Q: What does rev-vdW-DF2 give for CHCHCCHCH/θ-CuAl$_2$(001) (Al-terminated)?
A: The minimum adsorbate–surface C–Al distance is 1.96 Å, the d_C–H of the adsorbed species is 1.10 Å and the longest intra-adsorbate C-C bond length is 1.44 Å.

Q: What does r2SCAN + Kubo-Greenwood on PBEsol geometries give for amorphous YSi (melt-quenched, atoms at rest) (remark: this method missed its lab check on glasses; a learned potential made the glass)?
A: The zero-temperature resistivity is 295 micro-ohm cm.

Task: estimate the HSE06 on r2SCAN geometries result for a Ga atom (bonded to 4 O; 2.50 Å from the defect) at interstitial H (charge -1; as a hydroxyl; nearest metals Ga at 2.4 Å, Ga at 2.5 Å, Zn at 2.5 Å, Ga at 2.6 Å and In at 2.7 Å) in InGaZnO$_4$ (amorphous, quench rate = 3 K/ps) (remark: such values missed their lab check; a learned potential made the glass; metals trap two of the electrons, and in HSE06 such forms are almost never as stable as charge +1; includes a lasting rearrangement of the glass).
Answer: C_Q (e²qQ/h) of ⁷¹Ga -8.4 MHz

Task: estimate the ωB97M(2) with measured sublimation enthalpies result for the reaction Mo((CH3)3CN)2Cl2(g) → Mo(s) + 2 CH3C(CH2)CH3(g) + Cl2(g) + H2(g) + N2(g) (remark: the same calculation in ωB97M-V missed its lab check).
Answer: change in enthalpy on reaction, ΔH, at 298 K 3.78 eV

Task: estimate the transition-state theory on rev-vdW-DF2//r2SCAN+rVV10 result for the reaction [C5H7O2]* + Hf(NMe2)4 → NMe2* + [C5H7O2]Hf(NMe2)3* (Hf(NMe2)4 = tetrakis(dimethylamido)hafnium) at a full inhibitor layer of acetylacetone (enol) (bound by Hacac + OH* → C5H7O2* + H2O; 2.8 per nm²) on Cu$_2$O(100) with 5.6 bridging OH/nm² (model of native copper oxide) (at a gas pressure of 10 Pa, in a 1.43 nm² simulation cell) (remark: not checked against measurements; from a constrained structure, not a true saddle; with estimated vibrations).
Answer: E$_a$(from adsorbed state, 250 °C) in the Arrhenius rate law 1.90 eV, log10 of the rate constant from the adsorbed state in s⁻¹ at 250 °C -8.4 and log10(forward TOF / s⁻¹) at 250 °C, without the back reaction -19.5

Q: What does DFT-PBEsol give for wurtzite-type Al$_{0.67}$Sc$_{0.33}$N with boron substituted on 16.7% of the cation sites ((0001) film, ε$_{xx}$ = ε$_{yy}$ = 0%, single SQS cell (Al$_{24}$Sc$_{16}$B$_8$N$_{48}$), single ferroelectric domain) (remark: the same calculation in r2SCAN+rVV10 missed its lab check)?
A: The out-of-plane d$_{33}$,f of a substrate-clamped film is 14.79 pm/V.

Q: What does ωB97M-V//ωB97X-D3(BJ) give for the gas-phase dissociative electron attachment e⁻ + ZrF4(OMe2) → ZrF3(OMe2) + F⁻ (remark: not checked against measurements)?
A: The thermodynamic threshold energy at 0 K is 3.44 eV.

Q: What does DFT (r2SCAN) give for C on O's site next to interstitial H in α-Al2O3 [R-3c] (charge 0, C1 symmetry, local vibrational mode: the 2nd highest of 2, a bend or wag of H across its bond to C)?
A: The fractional contribution of the defect's hydrogen atom to the kinetic energy of the mode is 0.94, the normalized kinetic energy distribution (KED) weight in the mode for a neighboring Al atom 1.85 Å away from the defect's H is 0.03 and the angle of the mode eigenvector to the crystallographic c axis at the defect's hydrogen atom is 43 °.

Q: What does HISS give for W_Ga + H near the interface of amorphous Al$_2$O$_3$ on amorphous InGa$_3$Zn$_2$O$_8$ (depth in a-InGa$_3$Zn$_2$O$_8$ = 6.3 Å, relative to interface 1) (remark: one site in one model; includes a wider rearrangement of the stack; an unsure charge correction; not checked against measurements)?
A: The dissociation energy for release of a free H atom, defect charge q = +3 in both initial and final states is 4.63 eV, the hydrogen binding energy (positive when bound, relative to the free atom) for E$_F$ at the top of the valence band of amorphous InGa$_3$Zn$_2$O$_8$ is 7.34 eV, the energy gain on capture of a free H atom (positive if bound), Fermi level at the centre of the a-InGa$_3$Zn$_2$O$_8$ gap is 5.43 eV and the energy released on binding a free H atom, with the Fermi level at the conduction-band minimum of amorphous InGa$_3$Zn$_2$O$_8$ is 3.09 eV.

Task: estimate the DFT (r2SCAN) result for an Ag–H defect pair (Ag$_{Zn}$–H$_{i}$) in zincite (ZnO) (charge 0, Cs symmetry, atom: the defect's H, with 1 O and 1 Ag as neighbours).
Answer: O-H-Ag angle 172 °

Q: What does PBE0-D3(BJ) on r2SCAN+rVV10 geometries give for the reaction Hf-O + H2O → Hf-OH + H-O of one molecule with one Hf-O bond in amorphous Hf$_2$Si$_2$O$_5$N$_2$ network (for cleavage of one 2.21 Å bond selected for a low transition-state energy, where the attacked Hf has 6 O neighbors and the departing O has 3 Hf neighbors, with angles of 99° and 137° to the bond at that O) (remark: the same calculation in r2SCAN+rVV10 missed its lab check on reaction energies; a learned potential made the glass; other bonds change too; the search is unsure in glasses with a metal; the attacked bond doesn't fully break)?
A: The net reaction energy E$_{rxn}$ (reference: molecule in vacuum and empty glass matrix, negative values favorable) is -1.73 eV.

Q: What does transition-state theory on HSE06-D3(BJ)//r2SCAN+rVV10 with a ωB97M-V cluster correction give for the reaction SiH2Cl2(g) → SiH2Cl* + Cl* (dissociative adsorption) at the two atoms of one dimer (bare Si and bare Si) on H-terminated Si$_{0.75}$Ge$_{0.25}$(001)-(2×1) apart from the reaction site (A = 2.41 nm² per surface cell) (remark: r2SCAN+rVV10 missed its lab check on barriers; one random arrangement of the alloy)?
A: The base-10 logarithm of the per-site rate (s⁻¹, per free site) of barrier crossing from the gas at 1 Torr and 400 °C is 3.7, the base-10 logarithm of the per-site rate (s⁻¹, per free site) of barrier crossing from the gas at 1 Torr and 600 °C is 3.2, the base-10 logarithm of the per-site rate (s⁻¹, per free site) of barrier crossing from the gas at 1 Torr and 800 °C is 2.9, the base-10 logarithm of the per-site rate (s⁻¹, per free site) of barrier crossing from the gas at 1 Torr and 1000 °C is 2.8, the log k (base 10, s⁻¹) referenced to the adsorbed state, T = 400 °C is 11.0 and the log k (base 10, s⁻¹) referenced to the adsorbed state, T = 600 °C is 11.2.

Task: estimate the detailed balance with unit sticking on RPBE//rev-vdW-DF2 result for CH$_3$NC(CH$_3$)NCH$_2$* on Co/Si-terminated CoSi(100) (remark: the same calculation in rev-vdW-DF2 missed its lab check on binding energies).
Answer: log₁₀ of the desorption rate coefficient in s⁻¹ at 200 °C 0.9, log₁₀ of the desorption rate coefficient in s⁻¹ at 300 °C 4.1 and log₁₀ of the desorption rate coefficient in s⁻¹ at 400 °C 6.3

Task: estimate the DFT (LDA) result for oxygen-deficient Al-doped rutile TiO$_2$ (2 Ti-site Al and 1 O vacancy in 12 f.u.) (single quasi-random cell, stress σ = 0, SG P1, a ≤ b (ideal rutile axes)) (remark: the same calculation in r2SCAN+rVV10 missed its lab check; the cell is polar, so this may be a frozen ferroelectric's response; undoped rutile TiO2 comes out much too soft).
Answer: soft-mode frequency (E ∥ a) 68 cm-1, soft-mode frequency ω$_s$ in the b direction 68 cm-1, soft TO mode frequency for E ∥ c 100 cm-1, soft-mode share of the a-axis lattice permittivity 0.20, soft-mode dielectric strength normalised to the sum over all polar phonons (E ∥ b) 0.24 and fraction of the c-axis ionic permittivity due to the soft mode 0.57

Task: estimate the rev-vdW-DF2//r2SCAN+rVV10 result for the reaction Si-H* + aniline → Si-NHPh* + H2 on Si0.5Ge0.5(100)-(2×1), with one H on each dimer atom (1.22 nm² cell) (remark: not checked against measurements; one random arrangement of the alloy).
Answer: energy of the adsorbed products relative to the separated reactants -0.50 eV, overall energy change of reaction from isolated reactants to isolated products -0.44 eV and desorption energy of the gaseous by-product 0.06 eV

Task: estimate the vdW-DF2 result for N,N'-dimethyl-2,4-pentanediimine (enamine) adsorbed on bare Cu(111) (molecular adsorption, coverage 1.14 nm⁻²) (remark: the same calculation in r2SCAN+rVV10 missed its lab check).
Answer: adsorption energy, defined as E(adsorbate/surface) − E(surface) − E(free adsorbate) -0.83 eV

Task: estimate the r2SCAN+rVV10 result for (1-ethyl-1,4-cyclohexadiene)(ethylbenzene)ruthenium adsorbed on a full inhibitor layer of acetylacetone (enol) (bound by Hacac → C5H7O2* + ½ H2; 3.4 per nm²), less one molecule per cell, on clean TiN(100) surface (A = 1.78 nm² per cell) (remark: not checked against measurements; its electronic state is in doubt).
Answer: molecular adsorption energy (negative if bound) -0.71 eV

Task: estimate the HSE06 (partly with r2SCAN force constants) + T-matrix and Boltzmann transport result for Li substituting for In in bixbyite In$_2$O$_3$ (1 × 10²⁰ cm⁻³ defects in the -2 charge state on C2 indium sites, excluding phonon scattering by free carriers) (remark: the same calculation in r2SCAN missed its lab check on dopants that give free carriers; the change in the bonds probably reaches beyond the atoms calculated; rough, as an atom is too loosely held to be harmonic).
Answer: κ$_L$ (300 K, defect mass perturbation only) 12.2 W/m·K

Task: estimate the ωB97M-V//ωB97X-D3(BJ) result for the gas-phase dissociative ionization e⁻ + AlMe(dmae) → Al(dmae)⁺ + CH3 + 2 e⁻ (dmae: 2-dimethylaminoethoxo) (remark: not checked against measurements).
Answer: thermodynamic threshold energy at 0 K 8.55 eV

Q: What does LAK on r2SCAN geometries give for antimony-doped Si$_3$Ge (P-4m2) containing 2.5×10²⁰ cm⁻³ of substitutional Sb_Si (0.694% of that sublattice) (ordered alloy, periodic array of neutral dopants, site beside 2 Si and 2 Ge, at the undoped r2SCAN lattice, site symmetry mm2, no spin-orbit coupling) (remark: not checked against measurements; another form is close in energy, and other methods may prefer it)?
A: The Fermi energy measured from the bottom of the conduction band for rigid filling of the undoped host bands with as many electrons is 0.226 eV and the electronic density of states at E$_F$ from the undoped band structure, rigidly filled with the same number of conduction electrons is 2.7e+21 per eV per cm³.

Q: What does PBE0-D3(BJ)//ωB97X-D3(BJ) give for dissociative electron ionisation of an isolated MoOCl(OH) molecule into MoOCl⁺, neutral OH and 2 outgoing electrons (remark: not checked against measurements)?
A: The thermodynamic threshold energy at 0 K is 12.78 eV.

Q: What does harmonic transition-state theory on r2SCAN+rVV10//rev-vdW-DF2 give for the conversion of adsorbed CH$_3$OH and adsorbed fluorine into adsorbed CH$_3$O and adsorbed HF on Ir(111) (remark: the same calculation in rev-vdW-DF2 missed its lab check on barriers; a lower minimum lies just before the saddle)?
A: The log10 of the site-normalized forward rate constant in s⁻¹ at unit coverages, 200 °C is 11.3, the log10 of the site-normalized forward rate constant in s⁻¹ at unit coverages, 300 °C is 11.7 and the log10 of the site-normalized forward rate constant in s⁻¹ at unit coverages, 400 °C is 12.1.

Q: What does r2SCAN+rVV10 give for Be-substituted rocksalt MgO (1 Be_Mg per 16-f.u. cell) (fully optimized at 0 GPa, space group R3m, pseudocubic axes chosen so that a ≤ b ≤ c) (remark: not checked against measurements)?
A: The cell length a is 4.175 Å, the length of lattice vector b is 4.175 Å, the c lattice parameter is 4.175 Å, the V/Z is 18.19 Å^3 and the maximum deviation of the cell angles from 90° is 0.2 °.

Q: What does HSE06 ΔSCF give for an O atom (bonded to 2 Si at 1.61 to 1.69 Å with an angle of 117°; 3.0 Å from the defect's centre; 0.4 Å into the amorphous SiO2 from the interface) at a Ge dangling bond (backed by two Si and one Ge) (charge -1; 1.0 Å into the Si0.5Ge0.5 from the interface) in a stack of SiO$_2$ on unstrained Si$_{0.5}$Ge$_{0.5}$(001) (remark: atoms' shifts narrowly missed their lab check; one small model of the interface; the alloy is an ordered stand-in)?
A: The E$_B$(O 1s, with defect) − E$_B$(O 1s, same atom without defect) is -0.59 eV.

Task: estimate the rev-vdW-DF2 result for Ag_6 on unpassivated Si(100) p(2×2) (buckled-dimer reconstruction) (lowest-energy structure found, unreacted with the surface) (remark: the same calculation in r2SCAN+rVV10 missed its lab check; may include a change of the surface itself).
Answer: energy released per atom when isolated adatoms aggregate into the cluster (positive if exothermic) 0.23 eV and reaction energy for cluster(N) → cluster(N−1) + isolated adatom, all adsorbed 0.29 eV

Q: What does DFT (r2SCAN) give for H interstitial in amorphous In-Ga-Zn-O (In:Ga:Zn = 1:4:1) (averaged over the O sites of 2 In + 2 Ga type) (remark: a learned potential made the glass; not checked against measurements)?
A: The ΔE vs the average O site for the +1 charge state is 0.27 eV.

Q: What does ωB97M-V/SMD//B3LYP-D4 give for In–As bond scission in aqueous In(OH)$_2$(H$_2$O)-AsH$_2$, a molecular model of InAs, by H2O with the aid of NH$_3$ (extra explicit waters: 3, etchant: 1 M, path: new group binds to the metal first) (remark: this method missed its lab check; the metal has fewer neighbors than in many solids, so may react far more easily than its film; the metal may hold too few waters; ωB97M-V's barriers on metals are below measured ones)?
A: The gas-phase ΔE$_{el}$ part of the activation Gibbs energy at 25 °C is 152.0 kJ mol⁻¹, the continuum solvation component of the Gibbs free energy barrier at 25 °C is -19.6 kJ mol⁻¹, the ZPE part of the Gibbs barrier (25 °C) is -21.4 kJ mol⁻¹, the thermal enthalpy contribution to the Gibbs free energy of activation at 25 °C is -0.1 kJ mol⁻¹ and the −TΔ‡S (25 °C) is 0.0 kJ mol⁻¹.

Task: estimate the ωB97X-D3(BJ) result for the transition state of the gas-phase reaction Si(CH3)3(N(CH3)2) + Si(OOH)(OSiH3)3 → Si(CH3)3(OOSi(OSiH3)3) + HN(CH3)2 (singlet path; second reactant: a molecular model of a hydroperoxide; surface modeled: silica).
Answer: modulus of the imaginary frequency ω‡ 124 cm-1 and sum of Hirshfeld atomic charges Σq over the fragment from reactant 1 0.41 e

Task: estimate the DFT (r2SCAN) result for silicon-doped wurtzite Al$_{0.75}$Sc$_{0.25}$N (6.25% of the cation sites) with 2.08% compensating cation vacancies ((0001)-oriented film at -3% biaxial strain, single Al$_{32}$Sc$_{12}$Si$_3$N$_{48}$ special quasirandom structure) (remark: the same calculation in r2SCAN+rVV10 missed its lab check).
Answer: ε$_∞$ perpendicular to c 4.76 and electronic dielectric constant along [0001] 4.99

Q: What does DFT-PBEsol give for the band of the Si-O stretch of OH bonded to Si (mixed with the motion of the slab's own bonds; the higher in wavenumber of 2 such; one mode per cell) at the reacting site after the step O-H* + Mo(NtBu)2(NMe2)2 → O-Mo(NtBu)2(NMe2)* + HNMe2 on α-cristobalite SiO2(101) with 4.9 single silanols per nm² (1.6 nm² cell) (remark: not checked against measurements; the product may have lower forms; rough, from few k-points)?
A: The in-plane infrared intensity I$_x$ + I$_y$ per cell is 130 km/mol.

Task: estimate the DFT (r2SCAN) result for CsCl-type IrAl(110) with one adsorbed Cl atom per cell (101 Å² surface cell).
Answer: d_Al-Cl (mean, added atom–substrate bonds) 2.56 Å and d_Ir-Cl (mean, added atom–substrate bonds) 2.49 Å

Q: What does DFT (r2SCAN) give for an O atom (bonded to 4 In; 2.54 Å from the defect) at an O vacancy holding two H (charge 0; as two H on metals; the missing O was bonded to 4 In; nearest metals In at 2.1 Å, In at 2.1 Å, In at 2.3 Å, In at 2.5 Å and In at 3.5 Å) in amorphous In-Zn-O with In:Zn = 1:1 (remark: not checked against measurements; a learned potential made the glass; includes a lasting rearrangement of the glass; with the core hole its sign may differ)?
A: The O 1s XPS binding energy shift (initial-state approximation) referenced to the mean of all O sites in the defect-free film is -0.26 eV and the initial-state oxygen 1s core-electron binding energy minus that of the same atom without the defect is 0.39 eV.